Computed values

LiSr$_2$ReN$_4$ (space group P2$_1$/m) was studied in r²SCAN, where its theoretical density equals 5.91 g cm⁻³ and its atomization energy per atom equals 5.01 eV per atom.
Within r²SCAN, Li$_2$CrNbO$_4$ (space group P6$_3$/mmc) is found to have a theoretical density of 5.08 g cm⁻³, a decomposition energy ΔE$_d$ (compound minus competing phases) of 0 meV per atom and an atomization energy per atom of 5.57 eV per atom.
Within GGA-PBE, KNO$_3$ (space group Pccn) is found to have a theoretical density of 2.18 g cm⁻³, a decomposition energy ΔE$_d$ (compound minus competing phases) of 23 meV per atom and an atomization energy per atom of 4.09 eV per atom. Measurements on KNO3 (Pnma) find a cohesive energy of 1804.1 kJ/mol (enthalpy of atomisation at 298.15 K). Measurements on KNO3 (orthorhombic, Pnma) find a density of 2.109 g/cm³ (289 K).
RhSi (space group P6$_3$/mmc) was studied in r²SCAN, where its theoretical density equals 7.45 g cm⁻³, its decomposition energy ΔE$_d$ (compound minus competing phases) equals 192 meV per atom, its atomization energy per atom equals 5.71 eV per atom and its DOS at the Fermi level equals 0.34 per eV per atom. Measurements on RhSi (B20, P213) find a density of 8.5 g/cm³ (X-ray density).